Computed values

Task: estimate the r2SCAN+rVV10 result for the reaction RuCpEt(CO)2 → C9H9O2Ru* + H* (by C-H scission; RuCpEt(CO)2 = dicarbonyl(cyclopentadienyl)(ethyl)ruthenium) on Cu₂O(100) with 5.6 bridging OH per 100 Å² (model for the native oxide on copper) (surface cell area 1.43 nm²).
Answer: Bader charge of the reacting Cu atom at the transition state 0.56 e, Bader charge of the reacting O atom at the transition state -1.19 e, Bader charge of the reacting C atom at the transition state -0.44 e and Bader charge of the reacting H atom at the transition state 0.44 e

Q: What does r2SCAN+rVV10 give for the reaction [C4H9S]* + Si2Cl6 → Cl* + [C4H9S]Si(SiCl3)Cl2 at a full inhibitor layer of butanethiol (bound by BuSH → C4H9S* + ½ H2; 6.1 per nm²), less one molecule per cell, on bare copper(111) (surface cell area 1.48 nm²)?
A: The Bader charge of the reacting Cu atom at the transition state is 0.10 e, the Bader charge of the reacting S atom at the transition state is -0.47 e, the Bader charge of the reacting Si atom at the transition state is 1.97 e and the Bader charge of the reacting Cl atom at the transition state is -0.72 e.